Calculated properties

single Ta adatom on 1.5% biaxially tensile-strained W(110) by RPBE (remark: not checked against measurements) -> lowest hopping diffusion barrier 0.742 eV
bare m-HfO₂(-111), band of the antisymmetric N-C stretch of CH3 bonded to N (mixed with the rock of CH3 bonded to N; one mode per cell) at the reacting site after the step SiMe3(NMe2) → SiMe3* + NMe2*, supercell cross-section 1.3 nm² by GGA-PBEsol (remark: such values missed their lab check in r2SCAN+rVV10; the product may have lower forms) -> harmonic normal-mode frequency 1009 cm-1
monoclinic ZrO₂ (space group P2₁/c, monoclinic), Ta_{Zr}–N_{O} pair, charge -1, spin 1/2, on the O site with 4 Zr at a mean 2.21 Å, about C1 symmetry, nucleus: O with 1 Ta at 2.13 Å and 3 Zr at 2.19 to 2.28 Å, 2.13 Å from the atom with the most spin by r2SCAN on HSE06 geometries (remark: in a test radical the isotropic part was over 25% off the all-electron value) -> isotropic hyperfine parameter a for ¹⁷O -2.34 MHz, electron–nuclear dipolar coupling constant T for ¹⁷O (A∥ = A_iso + 2T) -4.47 MHz
clean GaAs(110) surface, surface As atom (bonded to 3 Ga, and to Al of the adsorbate; 0.1 Å below the adsorbate-free surface's top heavy atom; one of 2 alike) beside the adsorbed product of the step AlMe3 → AlMe2* + Me*, adsorbed at a surface density of 0.74 × 10¹⁴ per cm² by r2SCAN+rVV10 (remark: the product may have lower forms) -> shortest As–Ga bond length 2.40 Å, distance from As to its farthest bonded Ga neighbor 2.58 Å, As(surface)-Al(adsorbate) bond distance 2.56 Å
polar orthorhombic (Pca21) ZrO2 with Sr on 6.25% of the cation sites and W on 6.25% of the cation sites, stress-free, one quasi-random Zr28Sr2W2O64 cell, uniform polarization reversal with oxygen crossing the cation planes, through Pbcm by r2SCAN+rVV10 -> mean anion–cation relative displacement 0.724 Å, path-averaged dynamical charge of the anion -2.01 e
amorphous InZnO_x (In/Zn = 1/3), O atom (bonded to 2 In and 2 Zn at 2.04 to 2.23 Å), quenched structure 7, no defects by r2SCAN with semicore states (remark: such values missed their lab check; a learned potential made the glass) -> oxygen-17 quadrupolar coupling C_Q -3.40 MHz
hydroxylated (0001) slab of hexagonal La₂O₃ (OH coverage: 10.0 nm⁻²), C atom (in C7H12HfNO; bonded to 3 H and N; one of 2 alike) of the adsorbed product of the step O-Hf(C5H5)(NMe2)2* + H2O → O-Hf(C5H5)(NMe2)(OH)* + HNMe2 (earlier: HfCp(NMe2)3 binds at O-H and loses NMe2 as HNMe2), adsorbed at a surface density of 0.83 × 10¹⁴ per cm² by r2SCAN ΔSCF on r2SCAN+rVV10 geometries (remark: not checked against measurements; one of several forms of this termination; the surface is metastable, as it has a lower form; the product may have lower forms; a little less sure, as it converged slowly) -> C 1s core-level shift relative to C bonded to 3 H and one N in gas-phase CpHf(NMe2)3 -1.50 eV, final-state (relaxation) contribution to the C 1s binding-energy shift vs C bound to 3 H and one N in gaseous CpHf(NMe2)3 -0.97 eV
hydroxylated wurtzite ZnO(0001) (5.6 bridging OH nm⁻²), reaction OH* + MeOH → OMe* + H2O (surface group's replacement), periodic surface cell, 1.08 nm² by ωB97M-V//r2SCAN+rVV10 (remark: not checked against measurements; the polar slab has an unscreened field) -> adsorption energy of the reactant before it reacts (negative values mean binding) -0.94 eV, E(separated products, best site found) − E(separated reactants) -0.08 eV
CuAu-I ordered GaInAs₂, Mo_{Ga} defect, ordered alloy, lowest-energy configuration for each charge state by DD-r2SCAN (remark: not checked against measurements) -> trace of the relaxation volume tensor for q = +1, EF at the VBM 4.9 Å^3, trace of the relaxation volume tensor for q = +1, EF at the CBM 20.9 Å^3, rate of change of the formation energy with equibiaxial tensile strain in (001), charge +1, Fermi level at the top of the valence band -63 meV/%, change in formation energy per unit tensile strain under uniaxial stress along [100] of the tetragonal cell, charge state +1, Fermi level at the valence band maximum -31 meV/%
zinc-blende BN, B_{N} defect, charge +1, spin 1/2, about Cs symmetry, nucleus: B with 3 N at 1.52 to 1.54 Å and 1 B at 1.73 Å, 1.73 Å from the atom with the most spin by r2SCAN on HSE06 geometries (remark: the ground state is unsure) -> nuclear quadrupole coupling constant of ¹¹B 0.74 MHz, atomic spin population (Voronoi partitioning) 0.215 electrons
interface-adjacent In vacancy in the Al₂O₃/In₀.₅Ga₀.₅As(001) heterostructure with a cation-terminated In₀.₅Ga₀.₅As surface, in In₀.₅Ga₀.₅As, 0.3 Å from Al₂O₃/In₀.₅Ga₀.₅As interface 2, lower cation-terminated In₀.₅Ga₀.₅As(001) face, site coordinated by 2 As and 3 O by HSE (remark: one site in one model) -> spin-only total magnetic moment of the supercell, charge state 0 1 μ_B, d_min(As–As) across the vacancy, q = 0 2.41 Å, largest atomic Hirshfeld spin population, on As, charge state 0 0.57 μ_B
polar orthorhombic (Pca21) Hf0.75Zr0.25O2 with Sc on 12.5% of the cation sites and compensating vacancies on 3.12% of the O sites, stress-free, one quasi-random Hf21Zr7Sc4O62 cell by HSE (remark: not checked against measurements) -> direction-averaged optical permittivity 4.40